Q: What does PET-OMat-S (machine-learned potential) give for L10 PtPd (P4/mmm)?
A: The lowest optical phonon frequency at Γ (imaginary shown as negative) is 137.8 cm⁻¹.